When Mg on Si's site next to interstitial H in 4H-SiC [P63mc] (4H polytype, charge +1, spin 1, on the quasi-cubic site of Si, about Cs symmetry, nucleus: Si with 4 C at 1.85 to 1.88 Å, 1.85 Å from the atom with the most spin, mean of 2 alike) is calculated with HSE (remark: the isotropic part lacks core polarization), the ²⁹Si a$_{iso}$ is 13.5 MHz and the ²⁹Si dipolar hyperfine coupling T (A∥ = a$_{iso}$ + 2T) is 0.22 MHz.
When a silicon self-interstitial in zinc-blende Si$_{0.5}$Ge$_{0.5}$ (an ordered alloy, charge -1, spin 1/2, about C1 symmetry, nucleus: Si with 4 Si at 2.35 to 2.46 Å and 1 Ge at 2.53 Å, part of the defect, 2.53 Å from the atom with the most spin) is calculated with r2SCAN on HSE06 geometries (remark: the state is in doubt; probably depends on the cell's size; the isotropic part lacks core polarization), the ²⁹Si a$_{iso}$ is 26.6 MHz and the ²⁹Si dipolar hyperfine coupling T (A∥ = a$_{iso}$ + 2T) is 0.90 MHz.
We ran HSE on a sulfur substitutional on nitrogen in beta-silicon nitride (charge -2, spin 1/2, on the N site with 3 Si at a mean 1.74 Å, about C1 symmetry, nucleus: Si with 4 N at 1.69 to 1.75 Å, 5.46 Å from the atom with the most spin) (remark: this charge is never the stable one; the isotropic part lacks core polarization) and found that its ²⁹Si a$_{iso}$ is -18.1 MHz and its ²⁹Si dipolar hyperfine coupling T (A∥ = a$_{iso}$ + 2T) is -1.03 MHz.
We ran PBEsol on HSE06 geometries on C on Si's site next to Ge on Si's site in alpha-quartz SiO2 [P3221] (charge +1, spin 1/2, about C1 symmetry, nucleus: Si with 4 O at 1.61 to 1.62 Å, 3.49 Å from the atom with the most spin) (remark: the isotropic part lacks core polarization) and found that its ²⁹Si a$_{iso}$ is 3.17 MHz and its ²⁹Si dipolar hyperfine coupling T (A∥ = a$_{iso}$ + 2T) is -0.58 MHz.
We ran HSE on a defect pair of a gold substitutional and an interstitial hydrogen atom in diamond cubic silicon (charge -1, spin 1/2, about C1 symmetry, nucleus: Si with 4 Si at 2.36 to 2.37 Å, 5.95 Å from the atom with the most spin) (remark: the isotropic part lacks core polarization) and found that its ²⁹Si a$_{iso}$ is -17.8 MHz and its ²⁹Si dipolar hyperfine coupling T (A∥ = a$_{iso}$ + 2T) is -4.07 MHz.
We ran HSE on a defect pair of a fluorine substitutional on oxygen and a vacant nitrogen site in sinoite (disilicon dinitride oxide) (charge -1, spin 1/2, about C1 symmetry, nucleus: Si with 1 F at 1.68 Å, 2 N at 1.82 Å and 1 Si at 2.51 Å, with the most spin) (remark: the isotropic part lacks core polarization) and found that its ²⁹Si a$_{iso}$ is -260 MHz and its ²⁹Si dipolar hyperfine coupling T (A∥ = a$_{iso}$ + 2T) is -28.9 MHz.
When a nitrogen substitutional on oxygen in hafnon (hafnium orthosilicate) (charge +2, spin 1/2, about C1 symmetry, nucleus: Si with 4 O at 1.60 to 1.77 Å, 2.57 Å from the atom with the most spin) is calculated with r2SCAN on HSE06 geometries (remark: a lower, rearranged state exists; the isotropic part lacks core polarization), the ²⁹Si a$_{iso}$ is -25.5 MHz and the ²⁹Si dipolar hyperfine coupling T (A∥ = a$_{iso}$ + 2T) is -3.46 MHz.